{"compound": "tetragonal urea (CH₄N₂O)", "method": "rVV10", "me* [m_0]": 0.74}
{"compound": "C₆HF₅O", "space_group": "Cc", "method": "rVV10", "me* [m_0]": 0.64}
{"compound": "Si₂CN₄", "space_group": "Aea2", "system": "uniaxially strained by +1% along [010]", "method": "GFN1-xTB (tight binding)", "me* [m_0]": 1.58}
{"compound": "In7P5As2", "space_group": "I-4m2", "method": "DFT-PBEsol", "remark": "doubtful: the gap is so narrow that the bands may be inverted", "me* [m_0]": 0.02}
{"compound": "Mg₃CdF₈", "space_group": "Cmmm", "method": "DFT-r2SCAN", "me* [m_0]": 0.59}
{"compound": "Cs₂K₃AuO₂Te", "space_group": "P4̄m2", "method": "r2SCAN+D3(BJ)-ATM", "me* [m_0]": 1.09}
{"compound": "K₆OSe₂", "space_group": "P3̄m1", "method": "LAK", "me* [m_0]": 0.35}
{"compound": "Ag₂CdSiSTe₃", "space_group": "Cm", "method": "r2SCAN+D4", "me* [m_0]": 0.12}
{"compound": "HfWO5", "space_group": "C2/m", "system": "+1% uniaxial strain along [001]", "method": "DFT-r2SCAN", "remark": "doubtful", "me* [m_0]": 1.35}
{"compound": "As2O3", "space_group": "P63mc", "method": "DFT-r2SCAN", "me* [m_0]": 0.66}
{"compound": "silicon dioxide (SiO₂)", "space_group": "P2₁/c", "system": "-1.5% (100) biaxial strain", "measured": "SiO2 (amorphous): electron mass 0.5 m_e (film, tunnelling effective mass, thermally grown thin oxide, Fowler-Nordheim tunnelling)", "method": "DFT-HSE06", "me* [m_0]": 0.56}
{"compound": "Cu₂GaAlO₄", "space_group": "P3̄m1", "system": "+0.8% (0001) biaxial strain", "method": "DFT-PBEsol", "me* [m_0]": 0.54}
{"compound": "SrCuSF", "space_group": "P4/nmm", "system": "uniaxial ε_[001] = -3.6%, ε⊥ = 0", "method": "DFT-PBEsol", "me* [m_0]": 0.33}
{"compound": "GaBiTa₂O₈", "space_group": "Cm", "system": "cell parameters taken from InGaTa₂O₈", "method": "DFT-r2SCAN", "remark": "doubtful", "me* [m_0]": 2.73}
{"compound": "CClN", "space_group": "I4mm", "system": "under 1.5 GPa pressure", "method": "r2SCAN+D3(BJ)", "remark": "doubtful: two programs disagree under rVV10", "me* [m_0]": 1.14}
{"compound": "YSc₂GaN₄", "space_group": "P1", "system": "ordered P1 structure with 54% unlike-atom pairs", "method": "DFT-PBEsol", "remark": "doubtful: it relaxed to a cell whose proportions differ from the given one's by over 8%", "me* [m_0]": 0.31}